Task: estimate the PBE0-D3(BJ)/SMD//B3LYP-D4 result for Si-N bond breaking by HF₂⁻(aq) in SiCN modeled as a Si(CH₃)₂(NH₂)-NHSiH₃ cluster (with 3 extra explicit water molecules and 1 M etchant, via an associative route) (remark: this method missed its lab check; in ωB97M-V/SMD it lies below a neighboring minimum, so is no barrier from that side).
Answer: ΔG‡ of TS2 (2 H transfers) measured from the separated reactants at 25 °C 59.6 kJ mol⁻¹ and Gibbs energy of the third activated complex (breaking of the Si-N bond and transfer of H) minus that of the separated reactants at 25 °C 56.2 kJ mol⁻¹

Q: What does rev-vdW-DF2//r²SCAN+rVV10 give for the reaction O-H* + Hf(OtBu)4 → O-Hf(OtBu)3* + tBuOH (Hf(OtBu)4 = tetrakis(tert-butoxo)hafnium) at a full inhibitor layer of (dimethylamino)trimethylsilane (bound by SiMe3(NMe2) + H* → SiC3H9* + C2H7N; 2.8 per nm²), less one molecule per cell, on a-SiO₂ (4.1 OH/nm²) (A = 1.45 nm² per cell) (remark: not checked against measurements; one patch of a glass that a learned potential made; the slab has a lower form)?
A: The E_TS relative to the separated reactants is -0.01 eV, the activation barrier from the adsorbed state is 0.80 eV, the energy change of reaction from isolated reactants to adsorbed products is -0.65 eV and the reaction energy from the separated reactants to the separated products is -0.20 eV.

Q: What does optB88-vdW//rev-vdW-DF2 give for the reaction Rh(acac)(CO)* → Rh(CO)* + acac* on Si-terminated MnP-type RhSi(011) (axes b < a < c) (acac: acetylacetonate) (remark: the same calculation in rev-vdW-DF2 missed its lab check)?
A: The activation energy from the adsorbed reactant is 0.97 eV.

Task: estimate the rev-vdW-DF2//r²SCAN+rVV10 result for the reaction nPrCOOH → C4H7O2* + H* (by C-H scission; nPrCOOH = butanoic acid) on bare Cu(111) surface (A = 0.88 nm² per cell) (remark: r2SCAN+rVV10 missed its lab check on barriers).
Answer: activation barrier from the adsorbed state 1.41 eV and E_TS relative to the separated reactants 0.83 eV